{"formula": "CoRh₂TeO₈", "sg": "Cmmm, no. 65", "xc": "r2SCAN+U", "tellurium 5p occupation number per atom": 1.3, "normalized first moment of the occupied Te 5p projected density of states about EF [eV]": -7.07, "oxygen 2p occupation number per atom": 4.9, "normalized first moment of the occupied O 2p projected density of states about EF [eV]": -4.35}
{"formula": "U₂Ni₂Sn", "sg": "P4/mbm, no. 127", "xc": "r2SCAN meta-GGA", "tin 5s occupation number per atom": 1.2, "normalized first moment of the occupied Sn 5s projected density of states about EF [eV]": -7.80, "tin 5p occupation number per atom": 2.5, "normalized first moment of the occupied Sn 5p projected density of states about EF [eV]": -2.86}
{"formula": "YAlSn₂", "sg": "P4/mmm, no. 123", "xc": "r2SCAN meta-GGA", "yttrium 4d occupation number per atom": 2.4, "normalized first moment of the occupied Y 4d projected density of states about EF [eV]": -2.85, "aluminum 3p occupation number per atom": 1.9, "normalized first moment of the occupied Al 3p projected density of states about EF [eV]": -3.55, "tin 5s occupation number per atom": 1.4, "normalized first moment of the occupied Sn 5s projected density of states about EF [eV]": -7.31}
{"formula": "Ti₄InBiN₂", "sg": "P-6m2, no. 187", "xc": "r2SCAN meta-GGA", "titanium 3d occupation number per atom": 2.8, "normalized first moment of the occupied Ti 3d projected density of states about EF [eV]": -2.43, "indium 5s occupation number per atom": 1.2, "normalized first moment of the occupied In 5s projected density of states about EF [eV]": -5.71, "indium 5p occupation number per atom": 2.3, "normalized first moment of the occupied In 5p projected density of states about EF [eV]": -2.90}
{"formula": "VAs2O7", "sg": "P21", "xc": "r2SCAN+U", "vanadium 3d occupation number per atom": 2.9, "centre of gravity of the occupied V 3d states with respect to the top of the valence band [eV]": -3.37, "arsenic 4s occupation number per atom": 0.5, "centre of gravity of the occupied As 4s states with respect to the top of the valence band [eV]": -9.72, "arsenic 4p occupation number per atom": 1.2, "centre of gravity of the occupied As 4p states with respect to the top of the valence band [eV]": -5.79}
{"formula": "Sc₆Mg₅In", "sg": "Cmmm, no. 65", "xc": "r2SCAN meta-GGA", "scandium 3d occupation number per atom": 2.0, "normalized first moment of the occupied Sc 3d projected density of states about EF [eV]": -0.99, "indium 5s occupation number per atom": 1.4, "normalized first moment of the occupied In 5s projected density of states about EF [eV]": -5.81, "indium 5p occupation number per atom": 3.2, "normalized first moment of the occupied In 5p projected density of states about EF [eV]": -2.05}
{"formula": "YPt₄CuGa₂", "sg": "R-3m, no. 166", "xc": "r2SCAN meta-GGA", "gallium 4s occupation number per atom": 1.2, "normalized first moment of the occupied Ga 4s projected density of states about EF [eV]": -7.39, "gallium 4p occupation number per atom": 2.3, "normalized first moment of the occupied Ga 4p projected density of states about EF [eV]": -4.08}
{"formula": "Hf₃RhZn₂", "sg": "P4/mmm, no. 123", "xc": "r2SCAN meta-GGA", "hafnium 5d occupation number per atom": 3.3, "normalized first moment of the occupied Hf 5d projected density of states about EF [eV]": -2.45, "rhodium 4d occupation number per atom": 8.3, "normalized first moment of the occupied Rh 4d projected density of states about EF [eV]": -3.39, "zinc 3d occupation number per atom": 9.9, "normalized first moment of the occupied Zn 3d projected density of states about EF [eV]": -7.58}
{"formula": "FeNi₈Pd₃", "sg": "Pm, no. 6", "xc": "r2SCAN meta-GGA", "iron 3d occupation number per atom": 6.5, "normalized first moment of the occupied Fe 3d projected density of states about EF [eV]": -3.63, "nickel 3d occupation number per atom": 8.8, "normalized first moment of the occupied Ni 3d projected density of states about EF [eV]": -2.13, "palladium 4d occupation number per atom": 9.3, "normalized first moment of the occupied Pd 4d projected density of states about EF [eV]": -3.34}
{"formula": "Rb₂Mg₃SnAs₄", "sg": "Cm, no. 8", "xc": "r2SCAN+rVV10", "rubidium 4p occupation number per atom": 6.0, "normalized first moment of the occupied Rb 4p projected density of states about EF [eV]": -11.53, "tin 5s occupation number per atom": 1.3, "normalized first moment of the occupied Sn 5s projected density of states about EF [eV]": -7.98, "tin 5p occupation number per atom": 2.3, "arsenic 4s occupation number per atom": 1.7}
{"formula": "Cs₂RbGaF₆", "sg": "Fm-3m, no. 225", "xc": "r2SCAN meta-GGA", "cesium 5p occupation number per atom": 5.9, "centre of gravity of the occupied Cs 5p states with respect to the top of the valence band [eV]": -4.55, "rubidium 4p occupation number per atom": 6.0, "centre of gravity of the occupied Rb 4p states with respect to the top of the valence band [eV]": -6.83, "gallium 4s occupation number per atom": 0.4, "centre of gravity of the occupied Ga 4s states with respect to the top of the valence band [eV]": -4.02}
{"formula": "VOF₃", "sg": "Pca2₁, no. 29", "xc": "r2SCAN+rVV10", "vanadium 3d occupation number per atom": 2.8, "centre of gravity of the occupied V 3d states with respect to the top of the valence band [eV]": -2.87, "oxygen 2p occupation number per atom": 4.4, "centre of gravity of the occupied O 2p states with respect to the top of the valence band [eV]": -1.29, "fluorine 2p occupation number per atom": 5.4, "centre of gravity of the occupied F 2p states with respect to the top of the valence band [eV]": -2.32}
{"formula": "SnHF₃", "sg": "P2₁/c, no. 14", "xc": "r2SCAN+rVV10", "tin 5s occupation number per atom": 1.7, "centre of gravity of the occupied Sn 5s states with respect to the top of the valence band [eV]": -3.19, "tin 5p occupation number per atom": 0.8, "centre of gravity of the occupied Sn 5p states with respect to the top of the valence band [eV]": -3.47, "hydrogen 1s occupation number per atom": 0.3, "centre of gravity of the occupied H 1s states with respect to the top of the valence band [eV]": -7.84}
{"formula": "C₁₃H₁₂O₂S₂", "sg": "P2₁, no. 4", "xc": "r2SCAN+rVV10", "sulfur 3p occupation number per atom": 3.8, "centre of gravity of the occupied S 3p states with respect to the top of the valence band [eV]": -2.85}
{"formula": "ScIn(AsO₄)₂", "sg": "I-4m2, no. 119", "xc": "r2SCAN meta-GGA", "arsenic 4s occupation number per atom": 0.5, "centre of gravity of the occupied As 4s states with respect to the top of the valence band [eV]": -8.17, "arsenic 4p occupation number per atom": 1.2, "centre of gravity of the occupied As 4p states with respect to the top of the valence band [eV]": -4.44, "oxygen 2p occupation number per atom": 4.9, "centre of gravity of the occupied O 2p states with respect to the top of the valence band [eV]": -2.14}
{"formula": "Ce₂SeCl₂", "sg": "R-3m, no. 166", "xc": "r2SCAN+rVV10", "cerium 5d occupation number per atom": 1.9, "normalized first moment of the occupied Ce 5d projected density of states about EF [eV]": -3.58, "cerium 4f occupation number per atom": 1.3, "normalized first moment of the occupied Ce 4f projected density of states about EF [eV]": -0.63, "selenium 4p occupation number per atom": 4.3, "normalized first moment of the occupied Se 4p projected density of states about EF [eV]": -4.63}
{"formula": "CaIrZnGe", "sg": "R3m, no. 160", "xc": "r2SCAN meta-GGA", "iridium 5d occupation number per atom": 8.4, "normalized first moment of the occupied Ir 5d projected density of states about EF [eV]": -2.72, "zinc 3d occupation number per atom": 10, "normalized first moment of the occupied Zn 3d projected density of states about EF [eV]": -7.44, "germanium 4s occupation number per atom": 1.6, "normalized first moment of the occupied Ge 4s projected density of states about EF [eV]": -9.30}
{"formula": "L12 NiPt₃", "xc": "r2SCAN meta-GGA", "nickel 3d occupation number per atom": 8.7, "normalized first moment of the occupied Ni 3d projected density of states about EF [eV]": -2.02, "platinum 5d occupation number per atom": 8.9, "normalized first moment of the occupied Pt 5d projected density of states about EF [eV]": -3.65}
{"formula": "Sc₂IrGa₃", "sg": "Fmmm, no. 69", "xc": "r2SCAN meta-GGA", "scandium 3d occupation number per atom": 1.8, "normalized first moment of the occupied Sc 3d projected density of states about EF [eV]": -2.34, "iridium 5d occupation number per atom": 8.1, "normalized first moment of the occupied Ir 5d projected density of states about EF [eV]": -2.76, "gallium 4s occupation number per atom": 1.1, "normalized first moment of the occupied Ga 4s projected density of states about EF [eV]": -7.14}
{"formula": "RuZn3", "sg": "Pm-3m", "xc": "r2SCAN meta-GGA", "ruthenium 4d occupation number per atom": 8.1, "normalized first moment of the occupied Ru 4d projected density of states about EF [eV]": -2.10, "zinc 3d occupation number per atom": 10, "normalized first moment of the occupied Zn 3d projected density of states about EF [eV]": -7.72}
{"formula": "C15H20O3", "sg": "P-1", "xc": "r2SCAN+rVV10", "carbon 2p occupation number per atom": 2.9, "centre of gravity of the occupied C 2p states with respect to the top of the valence band [eV]": -4.41, "hydrogen 1s occupation number per atom": 0.7, "centre of gravity of the occupied H 1s states with respect to the top of the valence band [eV]": -4.92, "oxygen 2p occupation number per atom": 4.6, "centre of gravity of the occupied O 2p states with respect to the top of the valence band [eV]": -3.76}
{"formula": "TlCrBr₂F", "sg": "P4/mmm, no. 123", "xc": "r2SCAN+U+rVV10", "thallium 6s occupation number per atom": 1.9, "normalized first moment of the occupied Tl 6s projected density of states about EF [eV]": -5.41, "thallium 6p occupation number per atom": 0.7, "normalized first moment of the occupied Tl 6p projected density of states about EF [eV]": -4.45, "chromium 3d occupation number per atom": 4.4, "normalized first moment of the occupied Cr 3d projected density of states about EF [eV]": -2.75}
{"formula": "Cs₂TlF₆", "sg": "Fm-3m, no. 225", "xc": "r2SCAN meta-GGA", "cesium 5p occupation number per atom": 5.9, "normalized first moment of the occupied Cs 5p projected density of states about EF [eV]": -4.64, "thallium 6s occupation number per atom": 0.6, "normalized first moment of the occupied Tl 6s projected density of states about EF [eV]": -4.91, "thallium 6p occupation number per atom": 0.5, "normalized first moment of the occupied Tl 6p projected density of states about EF [eV]": -2.95}
{"formula": "Ca₃CoC₄", "sg": "C2/m, no. 12", "xc": "r2SCAN meta-GGA", "cobalt 3d occupation number per atom": 8.0, "normalized first moment of the occupied Co 3d projected density of states about EF [eV]": -1.77, "carbon 2p occupation number per atom": 3.5, "normalized first moment of the occupied C 2p projected density of states about EF [eV]": -4.87}
{"formula": "Rb₃Bi₃US₈", "sg": "R-3m, no. 166", "xc": "r2SCAN+rVV10", "rubidium 4p occupation number per atom": 6.0, "centre of gravity of the occupied Rb 4p states with respect to the top of the valence band [eV]": -11.43, "bismuth 6s occupation number per atom": 2.0, "centre of gravity of the occupied Bi 6s states with respect to the top of the valence band [eV]": -10.51, "bismuth 6p occupation number per atom": 2.1, "uranium 6d occupation number per atom": 2.4}
{"formula": "TiFe₂Al₅", "sg": "I4/mmm, no. 139", "xc": "r2SCAN meta-GGA", "titanium 3d occupation number per atom": 3.2, "normalized first moment of the occupied Ti 3d projected density of states about EF [eV]": -1.92, "iron 3d occupation number per atom": 6.8, "normalized first moment of the occupied Fe 3d projected density of states about EF [eV]": -2.93, "aluminum 3p occupation number per atom": 2.3, "normalized first moment of the occupied Al 3p projected density of states about EF [eV]": -4.16}
{"formula": "Mg₄P₆N₁₂Se", "sg": "I-43m, no. 217", "xc": "r2SCAN meta-GGA", "phosphorus 3p occupation number per atom": 1.4, "centre of gravity of the occupied P 3p states with respect to the top of the valence band [eV]": -6.48, "nitrogen 2p occupation number per atom": 4.6, "centre of gravity of the occupied N 2p states with respect to the top of the valence band [eV]": -3.08, "selenium 4p occupation number per atom": 5.4, "centre of gravity of the occupied Se 4p states with respect to the top of the valence band [eV]": -0.67}
{"formula": "ScAl₃", "sg": "P6₃/mmc, no. 194", "xc": "r2SCAN meta-GGA", "scandium 3d occupation number per atom": 2.2, "normalized first moment of the occupied Sc 3d projected density of states about EF [eV]": -2.08, "aluminum 3p occupation number per atom": 2.2, "normalized first moment of the occupied Al 3p projected density of states about EF [eV]": -3.69}
{"formula": "VCr₅Rh₆", "sg": "Immm, no. 71", "xc": "r2SCAN meta-GGA", "vanadium 3d occupation number per atom": 3.8, "normalized first moment of the occupied V 3d projected density of states about EF [eV]": -2.51, "chromium 3d occupation number per atom": 4.9, "normalized first moment of the occupied Cr 3d projected density of states about EF [eV]": -1.99, "rhodium 4d occupation number per atom": 8.3, "normalized first moment of the occupied Rh 4d projected density of states about EF [eV]": -2.98}
{"formula": "Ce₂P₃N₇", "sg": "C2/c, no. 15", "xc": "r2SCAN meta-GGA", "nitrogen 2p occupation number per atom": 4.1, "centre of gravity of the occupied N 2p states with respect to the top of the valence band [eV]": -5.06}
{"formula": "Cs2SnP2Se6", "sg": "P21/c", "xc": "r2SCAN+rVV10", "cesium 5p occupation number per atom": 6.0, "centre of gravity of the occupied Cs 5p states with respect to the top of the valence band [eV]": -7.92, "tin 5s occupation number per atom": 1.9, "centre of gravity of the occupied Sn 5s states with respect to the top of the valence band [eV]": -5.15, "tin 5p occupation number per atom": 1.8, "phosphorus 3p occupation number per atom": 3.0}
{"formula": "Rb₃LaBi₂S₆", "sg": "C2/m, no. 12", "xc": "r2SCAN+rVV10", "rubidium 4p occupation number per atom": 6.0, "centre of gravity of the occupied Rb 4p states with respect to the top of the valence band [eV]": -10.27, "lanthanum 5d occupation number per atom": 1.7, "lanthanum 4f occupation number per atom": 0.2, "centre of gravity of the occupied La 4f states with respect to the top of the valence band [eV]": -0.94, "bismuth 6s occupation number per atom": 2.0}